Computed values

* Ca5Au2Sn (Fmmm), neutral Sn vacancy, 32-atom cell: AM05 density of states within about 0.4 eV of the Fermi level 0.696 states/eV per atom
* NaAuC₂ (sodium gold carbide) (P4/mmm, no. 123): PBEsol volume 17.9 Å³/atom
* NiAu4Ag (P4/mmm), neutral Au vacancy (next to 4 Ag and 8 Au), 24-atom cell: WC density of states within about 0.4 eV of the Fermi level 0.800 states/eV per atom
* HfZrSn (P31m), Nb substituting for Hf, 1 in 9: r²SCAN density of states within about 0.4 eV of the Fermi level 0.503 states/eV per atom
* MnBiO₄ (manganese bismuth oxide) (I4₁/amd, no. 141), (110)-oriented surface, 5.1 Å film: PBEsol+SOC largest spin moment on one atom 1.607 μB, largest orbital moment on one atom, in size 0.041 μB
* I2 S2 Ti1 (P1̄, no. 2), freestanding sheet, 2 layers: HSE06+D3 electron affinity 4.65 eV
* As1 I1 Te1 (C2/m, no. 12), neutral missing arsenic atom, 36-atom cell, from the pure elements: HSE06+D3(BJ) (remark: doubtful: it includes the strain energy of another functional's geometry) formation energy 1.72 eV
* La₄Pd₂Ag₅ intermetallic (P2/m, no. 10): HISS calculated band gap 0.00 eV
* Al2 As3 In2 P1 (Amm2, no. 38), neutral missing arsenic atom (site 1 of 2), 32-atom cell, from the pure elements: PBEsol formation energy 2.92 eV
* wolframite-type GaTaO₄(001) surface, 5.0 Å film: r²SCAN electron affinity 3.89 eV
* SrAu₂Zn₂ intermetallic (I4/mmm, no. 139), cadmium substituting for zinc, 25% Cd: r²SCAN lattice constant a 4.304 Å, lattice constant c 11.93 Å, mean distance from the doped site to its 4 nearest neighbours 2.762 Å, change in volume per atom 3.627 %
* Ba1 Fe1 O6 Te1(112̄0) surface (P312, no. 149), 5.1 Å film: r2SCAN+rVV10 (remark: doubtful: it includes the strain energy of another functional's geometry) surface energy 0.84 J/m2
* Al3 As3 In1 Sb1 (P3m1, no. 156): HSE06 calculated widest gap near the Fermi level 1.073 eV, calculated gap between filled and empty levels 1.073 eV
* Mo3 N1 S5 Se6 Ta3, freestanding sheet, far pair: LDA (remark: doubtful) work function 6.10 eV
* Cr1 Ge1 Mn2 N1(100) surface (I4/mcm, no. 140), 10.3 Å film: HSE06 (remark: doubtful: it includes the strain energy of another functional's geometry) surface energy 0.64 J/m2
* Ag4In (I4/m), Li substituting for Ag, 3.12% Li: r²SCAN (remark: doubtful) density of states within about 0.4 eV of the Fermi level 0.252 states/eV per atom
* brannerite-type ThTi₂O₆: LDA (remark: doubtful: it includes the strain energy of another functional's geometry) formation energy -3.72 eV/atom; vs expt.: formation enthalpy = -3095 kJ/mol, or -3.5642 eV/atom (brannerite, drop solution calorimetry)
* Zr₂RuGa₃ intermetallic (P6₃/mmc, no. 194), (101̄0)-oriented surface, 9.0 Å film: r²SCAN mean distance to the nearest neighbour 2.710 Å, distance between the film's outermost nuclei 7.862 Å, shortest distance between two atoms 2.529 Å
* Ir₂PdSn₄ intermetallic (R3̄m, no. 166): PBEsol bulk modulus 136 GPa
* Ba₃Mn₂CoO₉ (barium manganese cobalt oxide) (R3m, no. 160), neutral cobalt-on-manganese antisite (site 2 of 2), 30-atom cell, from the pure elements: r²SCAN (remark: doubtful: the run may have ended in a false, metastable or unconverged electronic or spin state) formation energy 3.35 eV
* InGa₃Al₄Se₈ (indium gallium aluminum selenide) (P3m1, no. 156), lead substituting for gallium (site 3 of 3), 1 in 9: r2SCAN+rVV10 calculated gap between filled and empty levels 0.000 eV
* HfZrTa₂Ge₂ (hafnium zirconium tantalum germanide) (I4mm, no. 107), neutral missing zirconium atom, 30-atom cell: PBEsol density of states within about 0.4 eV of the Fermi level 0.585 states/eV per atom
* TiNb₅Al₂C₄ (titanium niobium aluminum carbide) (P3m1, no. 156): r²SCAN density of states within about 0.4 eV of the Fermi level 0.303 states/eV per atom
* La3Sn4Bi (I4/mcm), Sb substituting for Bi, 1 in 4: rMS-RPBEl (remark: doubtful: it includes the strain energy of another functional's geometry) substitution energy -0.48 eV
* CaNb₂Pt₂ intermetallic (Fmmm, no. 69): BEEF-vdW volume 21.0 Å³/atom
* MgPdF₆ (magnesium palladium fluoride) (R3̄, no. 148), calcium substituting for magnesium, 1 in 4: HSE06 calculated widest gap near the Fermi level 4.064 eV, calculated gap between filled and empty levels 4.064 eV
* Pt4Ni3Sn (I4/mmm), (100) surface, 3.9 Å film: PBEsol+SOC density of states within about 0.2 eV of the Fermi level 1.455 states/eV per atom, largest spin moment on one atom 0.658 μB, largest orbital moment on one atom, in size 0.068 μB
* LaCuO₃ (lanthanum copper oxide) (R3̄c, no. 167), cadmium substituting for copper, 25% Cd: HSE06 density of states within about 0.4 eV of the Fermi level 0.204 states/eV per atom
* Fe₂PtPd intermetallic (P4/mmm, no. 123), (110)-oriented surface, 7.6 Å film: PBEsol surface energy 2.39 J/m2
* Ca₂AgIn₈ intermetallic (P4/mmm, no. 123): r²SCAN lattice constant a 4.804 Å, lattice constant c 12.07 Å
* AgAl5 (P3m1), Au substituting for Ag (site 2 of 2), 1 in 8: r²SCAN substitution energy -0.50 eV
* RhNiCuZn intermetallic (F4̄3m, no. 216), (110)-oriented surface, 10.2 Å film: v2-sregTM density of states within about 0.2 eV of the Fermi level 1.276 states/eV per atom